DFT results

reaction Ni(CH2CHCH2)(Cp)* → Ni(CH2CCH2)(Cp)* + H* on Ni-terminated δ-Ni2Si(100) (axes b < a < c) | RPBE//rev-vdW-DF2 (remark: an adsorbate's ring lies on the surface, and has nearly left its metal; the barrier may be too low, as DFT didn't follow the whole path; DFT didn't follow the whole path) | activation barrier from the adsorbed reactant 1.68 eV